First-principles data

(2×1) reconstruction of clean Si(001), band of the antisymmetric Sn-H stretch of SnH3 bonded to Si (one mode per cell) at the reacting site after the step SnH4(g) → SnH3* + H* (at the two atoms of one dimer (bare Si and bare Si)), cell area 2.4 nm²
functional: r²SCAN+rVV10
remark: the product may have lower forms
harmonic wavenumber: 1921 cm-1
anharmonic wavenumber (Morse estimate): 1857 cm-1
harmonic wavenumber with D in place of H: 1366 cm-1

α-quartz SiO₂, H interstitial (Hᵢ), charge +1, C1 symmetry, local vibrational mode: the 2nd highest of 2, a bend or wag of H across its bond to O
functional: RPBE at r²SCAN's lattice
remark: may depend on the cell's size and k-points
harmonic wavenumber: 1273 cm-1